Simulation summary

At the r²SCAN+rVV10 level, a free-standing (-111) slab of monoclinic (P21/c) HfO2 with 6 cation layers (with 2 H2O taken up on each face, doped with 2 N for O and 1 O vacancy per 44 Å² cell, dopants in the outermost cation layer) (remark: this method missed its lab check) shows a segregation energy from the film's middle (negative if favorable) of -2.179 eV per N.